MACE-MPA-0 (machine-learned potential) predicts that In2 O1 Y4 (I4/mmm, #139) has a softest optical mode frequency at q = 0 (negative if unstable) of 63.02 cm-1.

DFT-LDA predicts that Cl2 Cu1 K1 (R-3m, #166) has a softest optical mode frequency at q = 0 (negative if unstable) of 93.63 cm-1, a relative permittivity εr (electronic contribution, averaged over directions) of 2.488, a long-wavelength refractive index n∞ averaged over polarisation directions of 1.577 and a ne − no of 0.162.

SevenNet-l3i5 (machine-learned potential) gives Au6 Se6 Te1 (R-3m, #166) a softest optical mode frequency at q = 0 (negative if unstable) of -43.27 cm-1.

PET-OMat-S (machine-learned potential) predicts that Rh2O3(II)-type indium oxide (biaxial ε∥ = -1.5%, (010) plane) has a softest optical mode frequency at q = 0 (negative if unstable) of 94.04 cm-1.

HSE06 hybrid DFT gives Mn1 Rh1 (Pmma, #51) (remark: not the ground state; doubtful) a softest optical mode frequency at q = 0 (negative if unstable) of 134.6 cm-1.

r2SCAN meta-GGA predicts that Mg3Pb4S7 (R-3m) (+1.5% uniaxial strain along [0001]) has a softest optical mode frequency at q = 0 (negative if unstable) of 29.87 cm-1.

DFT (PBEsol) predicts that Ga1 N4 Sc2 Y1 (C2/m, #12) (cell parameters taken from Sc2InGaN4) has a softest optical mode frequency at q = 0 (negative if unstable) of 96.22 cm-1.

r2SCAN meta-GGA gives Br1 Cl5 Cs2 Si1 (I4mm, #107) a softest optical mode frequency at q = 0 (negative if unstable) of 50.31 cm-1, a relative permittivity εr (electronic contribution, averaged over directions) of 2.713, a long-wavelength refractive index n∞ averaged over polarisation directions of 1.647 and a ne − no of 0.014.

PET-OMat-S+D3(BJ) (machine-learned potential) predicts that Ba4CaS5 (I4/mmm) has a softest optical mode frequency at q = 0 (negative if unstable) of 26.69 cm-1.

DFT (PBEsol) predicts that Ag1 Al1 Cd2 Te4 (I-42m, #121) (biaxial ε∥ = -1.5%, (001) plane) has a softest optical mode frequency at q = 0 (negative if unstable) of 32.17 cm-1.

PET-OMat-S (machine-learned potential) predicts that Ir1 Mn1 Nb1 Ru1 (F-43m, #216) has a softest optical mode frequency at q = 0 (negative if unstable) of 160.3 cm-1.

HSE06 hybrid DFT predicts that S1 Ti2 (P63/mmc, #194) has a softest optical mode frequency at q = 0 (negative if unstable) of 125.6 cm-1.

HSE06 hybrid DFT gives CaScCu2Pb2 (P-3m1) a softest optical mode frequency at q = 0 (negative if unstable) of 54.04 cm-1.

HSE06 hybrid DFT predicts that Mg1 Pt1 Sb1 Zn1 (F-43m, #216) has a softest optical mode frequency at q = 0 (negative if unstable) of 42.84 cm-1.

DFT (PBEsol) gives Ni1 Rh2 Ta1 (P4/mmm, #123) a softest optical mode frequency at q = 0 (negative if unstable) of 127.6 cm-1.

rVV10 predicts that InScSeTe2 (R-3m) (on the lattice of BiScSeTe2) (remark: doubtful: differences from other cells or methods may come from unequal k-meshes, smearings or other settings) has a softest optical mode frequency at q = 0 (negative if unstable) of -41.63 cm-1.

r2SCAN meta-GGA predicts that Ag1 F6 Ga1 Sn1 (P3, #143) (biaxial ε∥ = -1.5%, (0001) plane) has a softest optical mode frequency at q = 0 (negative if unstable) of 70.06 cm-1, a relative permittivity εr (electronic contribution, averaged over directions) of 3.008, a long-wavelength refractive index n∞ averaged over polarisation directions of 1.734 and a ne − no of -0.089.

DFT (PBEsol) predicts that Co2 Ge2 Y1 (I4/mmm, #139) (biaxial ε∥ = +3%, (001) plane) has a softest optical mode frequency at q = 0 (negative if unstable) of 133.1 cm-1.

r2SCAN+rVV10 gives F8 In1 Pd2 (C2/m, #12) a softest optical mode frequency at q = 0 (negative if unstable) of 68.81 cm-1.

r2SCAN meta-GGA gives In2SSe2 (I41md) a softest optical mode frequency at q = 0 (negative if unstable) of 35.75 cm-1, an average lattice thermal conductivity at room temperature of 1.626 W m-1 K-1, a κL perpendicular to c at room temperature of 1.710 W m-1 K-1 and a κl,avg (300 K, no isotope scattering) of 1.631 W m-1 K-1.

MACE-MPA-0 (machine-learned potential) gives PdSn4 (Ccce) a softest optical mode frequency at q = 0 (negative if unstable) of 35.64 cm-1.

r2SCAN+D3(BJ)-ATM predicts that Bi2 Cl2 S1 Te1 (P3m1, #156) has a softest optical mode frequency at q = 0 (negative if unstable) of 19.32 cm-1, a relative permittivity εr (electronic contribution, averaged over directions) of 7.349 and a long-wavelength refractive index n∞ averaged over polarisation directions of 2.711.

HSE06 hybrid DFT gives Fe3N (triiron nitride) (P6322, #182) (remark: doubtful) a softest optical mode frequency at q = 0 (negative if unstable) of -92.64 cm-1.

r2SCAN+rVV10 predicts that Re1 S2 Se4 Sn2 (P3m1, #156) has a softest optical mode frequency at q = 0 (negative if unstable) of 18.08 cm-1.

DFT (PBEsol) predicts that Ba1 Ga3 In1 (I4mm, #107) (cell parameters taken from BaGa3Al) has a softest optical mode frequency at q = 0 (negative if unstable) of 40.08 cm-1.

SevenNet-0 (machine-learned potential) predicts that Ba1 O3 Sb1 (R-3, #148) (-2.25% (11-20) biaxial strain, out-of-plane dimension fixed) has a softest optical mode frequency at q = 0 (negative if unstable) of 47.29 cm-1.

AM05 gives Ba1 Cu4 La1 (P6/mmm, #191) a softest optical mode frequency at q = 0 (negative if unstable) of 64.94 cm-1.

MACE-MPA-0+D3(BJ) (machine-learned potential) predicts that Cd3 Se7 Zn4 (R3m, #160) has a softest optical mode frequency at q = 0 (negative if unstable) of 17.40 cm-1.

r2SCAN meta-GGA gives Mg3BN3 (magnesium boron nitride) (P63/m, #176) a softest optical mode frequency at q = 0 (negative if unstable) of 234.5 cm-1, a relative permittivity εr (electronic contribution, averaged over directions) of 4.761, a long-wavelength refractive index n∞ averaged over polarisation directions of 2.182 and a ne − no of -0.241.

HSE06+D3(BJ) gives Nb1 Se4 Ti1 (P2/m, #10) (+2% (001) biaxial strain, out-of-plane dimension fixed) a softest optical mode frequency at q = 0 (negative if unstable) of 113.0 cm-1.

DFT (PBEsol) gives ordered CdI1.5Cl1.5 (C2, #5) a softest optical mode frequency at q = 0 (negative if unstable) of 22.55 cm-1, a relative permittivity εr (electronic contribution, averaged over directions) of 3.361 and a long-wavelength refractive index n∞ averaged over polarisation directions of 1.833.

rVV10 gives HfSn2Te6 (P-3m1) (+1% biaxial strain in the (0001) plane) a softest optical mode frequency at q = 0 (negative if unstable) of 13.00 cm-1.